BaSr₂Al₂Ge₂ (space group Immm, #71) | DFT (r2SCAN) | net magnetization 0.00 μB/atom